DFT results

Ti₄AgSiN₂ [P6̄m2]; PET-OMat-S (machine-learned potential); bulk modulus: 149 GPa
SrBa2PbTeSe3 [Pm]; optB88-vdW; bulk modulus: 39 GPa
B3 BeSe, P = 20 GPa; AFQMC; bulk modulus: 154 GPa [expt.: BeSe (zincblende, F-43m) at ambient pressure: bulk modulus 92 GPa]
CaBiN [Pmmn]; DFT (r2SCAN); bulk modulus: 53 GPa
NiPdAu₂In₈ [I4/mmm]; hybrid DFT (HSE06); bulk modulus: 79 GPa
Cs₄K₃RbTe₄ [P4̄3m]; DFT-PBEsol; bulk modulus: 12 GPa
Mg₂GeO₄ [I4̄2d]; SevenNet-0 (machine-learned potential); bulk modulus: 91 GPa [expt.: Mg2GeO4 (phase not stated): bulk modulus 179 GPa]
Zr₂CP [P4/mmm]; DFT (r2SCAN); bulk modulus: 174 GPa
AgAu3Sn [Cm]; DFT-PBEsol; bulk modulus: 129 GPa
RhAs₂ [P2₁/c]; DFT-PBEsol; bulk modulus: 153 GPa
InGaS₂Se [Cmc2₁]; rVV10; bulk modulus: 38 GPa
Y₃AuAl₃Si₂ [P6̄2m]; PET-OMat-S (machine-learned potential); bulk modulus: 91 GPa
IrCu₃ [Pm3̄m]; SevenNet-0 (machine-learned potential); bulk modulus: 190 GPa
ScZnNiIn [F4̄3m]; DFT-PBEsol; bulk modulus: 110 GPa
ScZr3N4 [Cmmm]; DFT-PBEsol; bulk modulus: 256 GPa
SrSn₃Se₄ [Pm3̄m]; DFT-PBEsol; bulk modulus: 54 GPa
Sc₄BiSb₃ [Cmmm]; DFT-PBEsol; bulk modulus: 70 GPa
VCr [Pm3̄m]; DFT (r2SCAN); bulk modulus: 240 GPa
HfV₂Pd₂ [Cmcm]; DFT-PBEsol; bulk modulus: 174 GPa
Ca₂H₂O₂ClBr [P3m1]; SevenNet-0 (machine-learned potential); bulk modulus: 37 GPa
K₃TlIn₂I₆ [Cm]; SevenNet-l3i5 (machine-learned potential); bulk modulus: 13 GPa
Sr₂RhGaN [P4/mmm]; DFT-PBEsol; bulk modulus: 69 GPa
Zn₃Se₂Te [P3m1]; PBEsol+U+D4; bulk modulus: 62 GPa
TaRu₂Cu [I4̄m2]; hybrid DFT (HSE06); bulk modulus: 262 GPa